DFT results

Sr2BiI (R-3m) was studied in PET-MAD-S 1.6 (machine-learned potential) (remark: without LO-TO splitting), where its highest zone-center phonon frequency equals 130 cm⁻¹. Within rVV10, a neutral Se-on-Sn antisite defect (site 2 of 2) in TaTi2Sn2Se10 (No. 156) (45-atom simulation cell) is found to have a density of states within about 0.4 eV of the Fermi level of 0.392 states/eV per atom. Within DFT-PBEsol, a Zr atom occupying a Pt lattice site in diplatinum silicide (No. 139) (1 out of 16) is found to have a density of states within about 0.4 eV of the Fermi level of 0.429 states/eV per atom. the (11-20) BaNi2Ge surface (No. 166) (slab thickness = 8.2 Å) was studied in DFT-r2SCAN (remark: doubtful), where its density of states within about 0.2 eV of the Fermi level equals 0.785 states/eV per atom. An atomically thin sheet of strontium dithionate (No. 146) (4-layer slab) was studied in PBEsol+D3(BJ), where its electron affinity equals 2.29 eV. Within r2SCAN+D3(BJ), GaAlSe3 (No. 12) is found to have a volume of 24.4 Å³ per atom. Within DFT-r2SCAN, the (010) surface of Cu2HgSiSSe3 (Cm) (12.0 Å film) is found to have an electron affinity of 4.80 eV. Within DFT-r2SCAN, Ca2Y4Ag3 (No. 38) is found to have a formation energy of -0.14 eV per atom. Within DFT-HSE06, a neutral Pt vacancy (site 3 of 3) in VPt5Ni6 (No. 71) (pure-element reservoirs, 36-atom supercell) (remark: doubtful: it includes the strain energy of another functional's geometry) is found to have a formation energy of 2.28 eV. Within PBEsol+DMFT, Cr substituting for Zn in Zn2SiO4 (I-42d) (1 in 12) is found to have a largest lasting moment of a d shell in the paramagnet of 3.884 μB and a largest instantaneous moment of a d shell of 3.925 μB. Within HSE03, KZnScCl6 (No. 5) is found to have a theoretical band gap of 5.03 eV. Within r2SCAN+rVV10, Re substituting for W in TiNbWAl5 (P4/mmm) (1 in 4) is found to have a substitution energy of 0.13 eV. In2BiSe (No. 70) was studied in AM05, where its theoretical band gap equals 0.00 eV. the (010) Y3Sc2AlN6 surface (No. 12) (slab thickness = 14.7 Å) was studied in DFT-r2SCAN, where its electron affinity equals 2.20 eV. Within PBE0, zinc germanium dinitride (No. 160) is found to have a theoretical widest gap near the Fermi level of 1.244 eV and a theoretical gap between filled and empty levels of 1.244 eV. Measurements on ZnGeN2 (Pna21) find a band gap of 3.4 eV (direct). the (010) Mg3In2Ga surface (No. 65) (slab thickness = 20.4 Å) was studied in r2SCAN+SOC, where its density of states within about 0.2 eV of the Fermi level equals 0.389 states/eV per atom.